Formula & Case & Theory & Remark & BE(Hf 4f7/2) relative to E$_{vac}$ of the surface prior to adsorption (single-line experimental calibration) [eV] \\
\hline
hydroxylated monoclinic HfO$_2$ (001) facet with 7.6 μ-OH groups per nm² & surface Hf atom (bonded to 6 O, and to Cl of the adsorbate; 1.1 Å below the adsorbate-free surface's top heavy atom) beside the adsorbed product of the step O-H* + AlCl3 → O-AlCl2* + HCl, coverage 0.95 per nm² & r2SCAN ΔSCF on r2SCAN+rVV10 geometries & its lab check passed, but had no case like this; its calibration, in a metal, may not carry over; the product may have lower forms; less sure for a transition metal in a compound & 21.41 \\